With DFT-PBEsol, we obtain for the (010) surface of Sr2ZnGeN (space group P21/m) (7.5 Å film) a density of states within about 0.2 eV of the Fermi level of 0.755 states/eV per atom.
With DFT (r2SCAN), we obtain for a (11-20) surface slab of RuMoGe (≈8-Å-thick layer, indices in the ordered crystal's lattice basis) a density of states within about 0.2 eV of the Fermi level of 0.826 states/eV per atom.